Simulation summary

[B2GP-PLYP-D3(BJ)//ωB97X-D3(BJ)] gas-phase ion-pair formation e⁻ + Ti(CH2SiMe3)Cl3 → Ti(CH2SiMe3)Cl2⁺ (rearranged) + Cl⁻ + e⁻ (remark: not checked against measurements): thermochemical threshold energy at 0 K = 7.40 eV
[HSE06 + Boltzmann transport with a constant mean free path] LuRu3B2 (P6/mmm), r2SCAN structure (remark: the same calculation in r2SCAN missed its lab check): ordinary weak-field Hall coefficient at 295 K (negative if electron-like) (field along a) = 0.943 ×10⁻¹⁰ m³/C, ordinary weak-field Hall coefficient at 295 K (negative if electron-like) (field along c) = 2.16 ×10⁻¹⁰ m³/C, ordinary weak-field Hall coefficient at 295 K (negative if electron-like) (averaged over directions) = 1.35 ×10⁻¹⁰ m³/C
[rev-vdW-DF2//r2SCAN+rVV10] InEt3 adsorbed on bare β-Ga2O3(010), associative (non-dissociative) adsorption at 0.73 nm⁻² (remark: not checked against measurements; partly dissociated, with a bond stretched by over 18%; the surface is metastable, as it has a lower form; at best metastable, as a reacted form is lower in r2SCAN+rVV10; a bond of the surface opens): adsorption energy (negative if bound) = -2.30 eV
[rev-vdW-DF2] SiHN(CH3)2/t-WSi2(112) (Si-terminated) (remark: the surface itself rearranges): net Bader charge on the adsorbate = -0.42 e, work function change on adsorption (one adsorbate per 1.24 nm²) = -0.75 eV, highest harmonic wavenumber of the adsorbate = 3018 cm-1
[rev-vdW-DF2] amorphous SiO2 with 4.1 OH/nm², band of the umbrella of CH3 bonded to N (4 modes per cell) at the reacting site after the step O-H* + SiMe2(NMe2)2 → O-SiMe(NMe2)2* + CH4, 1.5 nm² per periodic cell (remark: such values missed their lab check in r2SCAN+rVV10; one small patch, and a learned potential made the glass; the product may have lower forms): harmonic wavenumber (intensity-weighted mean) = 1402 cm-1
[a collision-limit estimate on r2SCAN-D4//PBE0-D3(BJ)] gas-phase reaction WOCl4 → WCl4 + O (remark: not checked against measurements): log10 of an upper bound on the high-pressure rate constant in s⁻¹ (200 °C) = -49.4, log10 of an upper bound on the high-pressure rate constant in s⁻¹ (300 °C) = -37.7, log10 of an upper bound on the high-pressure rate constant in s⁻¹ (400 °C) = -29.6
[PBEsol on rescaled r2SCAN geometries] AlNi (Pm-3m), Cl bound to the Ni vacancy, Cl coordination: 8 Al + 6 Ni, incl. E_f of the Ni vacancy, μ_Cl from Cl2(g), μ_Ni from elemental Ni (remark: not checked against measurements): solution energy (without zero-point energy) = 3.22 eV, solution energy (with zero-point energy from r2SCAN) = 3.22 eV
[ωB97M-V//ωB97X-D3(BJ)] gaseous NbMe4⁺, cation of: tetramethylniobium: ground-state spin multiplicity = 1
[r2SCAN ΔSCF on r2SCAN+rVV10 geometries] bare monoclinic-phase HfO2 (-111) substrate, F atom (bonded to S; one of 5 alike) of intact adsorbed SF6, coverage 0.76 × 10¹⁴ cm⁻² (remark: not checked against measurements; less sure, as electrons probably drifted into a level that the hole pulls down): core-level F 1s binding-energy shift (relative to F bonded to S in gaseous SF6) = -0.47 eV, final-state (screening) part of the F 1s shift (relative to F bonded to S in gaseous SF6) = -1.25 eV
[r2SCAN with HSE06 band edges] alpha-Si3N4, Mg interstitial defect (Mg(i)) (remark: a further charge may be stable; a lower state may be missing): highest stable charge = 2 e, lowest stable charge = 0.00 e
[rev-vdW-DF2] the reaction C2H5* + O* → C2H4* + OH* on Cu(111) (remark: this method missed its lab check): activation barrier from the separately adsorbed reactants = 0.58 eV
[r2SCAN-D4//ωB97X-D3(BJ)] gas-phase dissociative electron attachment e⁻ + MnMe(CO) → MnMe⁻ + CO (remark: not checked against measurements; a structure keeps a stray imaginary mode): thermochemical threshold energy at 0 K = 0.42 eV